Crystal & Space group & Functional & Result \\
\hline
Ba$_2$ZnRhO$_6$ & Fm$\bar{3}$m & r2SCAN & shortest Rh–O bond length 1.94 Å; shortest Zn–O bond length 2.09 Å; shortest Ba–O bond length 2.85 Å \\
Ba$_2$SrIn$_2$ & P$\bar{3}$m1 & r2SCAN & shortest Sr–In bond length 3.49 Å; shortest Ba–In bond length 3.58 Å \\
LaAu$_2$GaSn & P4/nmm & r2SCAN & shortest Au–Ga bond length 2.58 Å; shortest Au–Sn bond length 2.66 Å; shortest La–Ga bond length 3.46 Å \\
Cs$_2$CrH$_5$ & P4/mmm & r2SCAN & shortest Cr–H bond length 1.74 Å; shortest Cs–H bond length 3.08 Å \\
rhombohedral NaPuBr₆ & #148 & r2SCAN+U & shortest Pu–Br bond length 2.70 Å; shortest Na–Br bond length 3.00 Å \\
MnCo$_3$Pt$_4$ & Pmma & r2SCAN & shortest Co–Pt bond length 2.61 Å; shortest Pt–Pt distance 2.66 Å; shortest Mn–Pt bond length 2.67 Å \\
AgTcCl4 & P-1 & r2SCAN+rVV10 & shortest Tc–Tc distance 2.18 Å; shortest Tc–Cl bond length 2.30 Å; shortest Ag–Cl bond length 2.62 Å \\
NaNpTaO$_6$ & P$\bar{3}$1c & r2SCAN+U & shortest Ta–O bond length 1.99 Å; shortest Np–O bond length 2.07 Å; shortest Na–O bond length 2.49 Å \\
Na$_3$Mg$_2$SbO$_6$ & C2/m & r2SCAN & shortest Sb–O bond length 2.01 Å; shortest Mg–O bond length 2.12 Å; shortest Na–O bond length 2.35 Å \\
K$_3$Cu$_2$PdF$_9$ & P4/mmm & r2SCAN+U & shortest Cu–F bond length 1.89 Å; shortest Pd–F bond length 2.09 Å; shortest K–F bond length 2.81 Å \\
Mg$_2$FeRhAs$_2$ & Ibam & r2SCAN & shortest Fe–As bond length 2.46 Å; shortest Rh–As bond length 2.59 Å; shortest Mg–As bond length 2.69 Å \\
CsNbV$_2$O$_8$ & P2$_1$/m & r2SCAN & shortest V–O bond length 1.60 Å; shortest Nb–O bond length 1.92 Å; shortest Cs–O bond length 3.03 Å \\
AgHgNiF6 & C2/c & r2SCAN+U & shortest Ni–F bond length 1.99 Å; shortest Ag–F bond length 2.12 Å; shortest Hg–F bond length 2.13 Å \\
Rb$_3$LiCd$_2$H$_8$ & P$\bar{3}$m1 & r2SCAN & shortest Cd–H bond length 1.77 Å; shortest Li–H bond length 2.19 Å; shortest Rb–H bond length 2.76 Å \\
Ca$_3$Mn$_2$SbO$_9$ & P$\bar{1}$ & r2SCAN+U & shortest Mn–O bond length 1.91 Å; shortest Sb–O bond length 1.93 Å; shortest Ca–O bond length 2.29 Å \\
HfPtAu & P4/nmm & r2SCAN & shortest Hf–Pt bond length 2.77 Å; shortest Pt–Au bond length 2.81 Å \\
La$_2$FePtO$_6$ & P$\bar{1}$ & r2SCAN+U & shortest Fe–O bond length 2.00 Å; shortest Pt–O bond length 2.02 Å; shortest La–O bond length 2.37 Å \\
Cs$_2$PbCrBr$_6$ & I4/mmm & r2SCAN+U+rVV10 & shortest Cr–Br bond length 2.53 Å; shortest Pb–Br bond length 2.94 Å; shortest Cs–Br bond length 3.94 Å \\
potassium strontium orthovanadate & P2$_1$2$_1$2$_1$ & r2SCAN & shortest V–O bond length 1.70 Å; shortest Sr–O bond length 2.51 Å; shortest K–O bond length 2.59 Å \\
Y$_2$TaCo$_2$ & Immm & r2SCAN & shortest Co–Co distance 2.35 Å; shortest Ta–Co bond length 2.47 Å; shortest Y–Co bond length 2.94 Å \\
Ba$_2$SrS$_3$ & Immm & r2SCAN+rVV10 & shortest Sr–S bond length 3.05 Å; shortest Ba–S bond length 3.14 Å \\
CuNiV$_4$O$_{12}$ & C2 & r2SCAN+U & shortest V–O bond length 1.64 Å; shortest Cu–O bond length 1.95 Å; shortest Ni–O bond length 1.98 Å \\
Y$_2$Ni$_3$AlSi$_4$ & P$\bar{4}$m2 & r2SCAN & shortest Ni–Si bond length 2.28 Å; shortest Al–Si bond length 2.46 Å; shortest Y–Si bond length 2.98 Å \\
CsRbAuAs & P2$_1$/m & r2SCAN+rVV10 & shortest Au–As bond length 2.50 Å; shortest Rb–As bond length 3.54 Å; shortest Cs–Rb bond length 3.64 Å \\